Relaxed structures from a DFT study of these cases, among others:
- the reaction BaCl* + F* + HCl(g) → BaCl2* + HF(g) at a top Ba atom (originally bonded to 7 F) on BaF2(111)
- the reaction BaCl2* → Ba vacancy + BaCl2(g) at a top Ba atom (originally bonded to 7 F) on BaF2(111)
- the reaction Ba* + 2 F* → Ba vacancy + BaF2(g) at a top Ba atom (originally bonded to 7 F) on BaF2(111)
- the reaction Ba* + 2 F* + 2 HCl(g) → Ba vacancy + BaCl2(g) + 2 HF(g) at a top Ba atom (originally bonded to 7 F) on BaF2(111)
- the etch reaction BaF2(s) + 2 HCl(g) → BaCl2(g) + 2 HF(g) of bulk BaF2 (Fm-3m)
- the reaction BaCl* + F* + SiCl4(g) → BaCl2* + SiFCl3(g) at a top Ba atom (originally bonded to 7 F) on BaF2(111)
- the reaction Ba* + 2 F* + 2 SiCl4(g) → Ba vacancy + BaCl2(g) + 2 SiFCl3(g) at a top Ba atom (originally bonded to 7 F) on BaF2(111)
- a top Ba atom (originally bonded to 7 F) carrying 1 Cl (the surface has 1 F fewer) on BaF2(111)

They can include metastable forms and reference structures, such as a clean host or a free molecule. Learned potentials proposed many of the starting structures, and made any amorphous part.

A slab (Ba27Cl2F52), relaxed in r2SCAN+rVV10 with the first 18 atoms held:
81
Lattice="13.0726 0 0 6.5363 11.3212 0 0 0 27.5" pbc="T T F"
F 0 -0.001 6
F 4.357 -0.001 6
F 8.715 -0.001 6
F 2.179 3.773 6
F 6.536 3.773 6.001
F 10.894 3.773 6.001
F 4.357 7.547 6.001
F 8.715 7.547 6.001
F 13.072 7.547 6
Ba 4.357 2.515 6.801
Ba 8.715 2.515 6.802
Ba 13.072 2.515 6.801
Ba 6.536 6.289 6.801
Ba 10.893 6.289 6.801
Ba 15.251 6.289 6.801
Ba 8.715 10.063 6.801
Ba 13.072 10.063 6.801
Ba 17.43 10.063 6.801
F 2.178 1.258 7.7
F 6.535 1.256 7.694
F 10.893 1.256 7.713
F 4.357 5.032 7.707
F 8.714 5.033 7.714
F 13.073 5.031 7.709
F 6.536 8.803 7.719
F 10.894 8.806 7.7
F 15.252 8.804 7.708
F 4.355 2.519 9.429
F 8.718 2.517 9.435
F 13.07 2.516 9.441
F 6.537 6.292 9.444
F 10.893 6.284 9.439
F 15.25 6.29 9.436
F 8.711 10.062 9.435
F 13.074 10.059 9.427
F 17.432 10.063 9.443
Ba 2.181 1.261 10.336
Ba 6.536 1.257 10.32
Ba 4.361 5.035 10.347
Ba 10.894 8.804 10.337
Ba 15.252 8.808 10.345
Ba 10.897 1.251 10.362
Ba 8.71 5.034 10.361
Ba 13.07 5.03 10.354
Ba 6.532 8.803 10.37
F 8.702 0.005 11.246
F 6.534 3.762 11.245
F 10.892 11.319 11.235
F 2.193 3.781 11.258
F 10.879 3.764 11.281
F 17.419 7.54 11.263
F 8.716 7.561 11.267
F 13.084 7.552 11.257
F 6.548 11.314 11.267
F 6.513 1.245 12.956
F 10.901 1.188 13.009
F 2.192 1.274 12.969
F 4.414 5.049 13.006
F 13.069 5.027 12.978
F 8.654 5.07 13.008
F 6.484 8.774 13.042
F 10.912 8.808 12.968
F 15.292 8.844 13.003
Ba 0.069 0.036 13.912
Ba 4.358 0.002 13.878
Ba 8.642 0.035 13.892
Ba 6.53 3.695 13.893
Ba 2.187 3.777 13.894
Ba 10.887 3.768 13.908
Ba 17.36 7.511 13.918
Ba 8.78 7.589 13.911
Ba 13.076 7.552 13.892
F 8.707 2.514 14.622
F 13.089 2.536 14.647
F 10.918 6.291 14.644
F 15.221 6.273 14.64
F 8.752 10.086 14.639
F 4.347 2.493 14.658
F 13.044 10.066 14.656
Cl 6.554 6.255 15.619
Cl 17.405 10.104 15.617

A molecule (BaCl2), relaxed in r2SCAN+rVV10:
3
BaCl2
Ba -0.183 0.472 -0.683
Cl 0.169 1.75 1.696
Cl 0.014 -2.222 -1.013
